According to DFT-HSE06, Cu substituting for Co (Cu_Co) in Hf2MnCo3 (R-3m) (1 out of 12) (remark: doubtful: it includes the strain energy of another functional's geometry) has a ΔE_sub of 0.5 eV.
At the DFT-r2SCAN level, Sb substituting for Al (Sb_Al) in silver aluminium sulfide (AgAlS2) (P3m1) (1 out of 9) shows a ΔE_sub of 3.1 eV.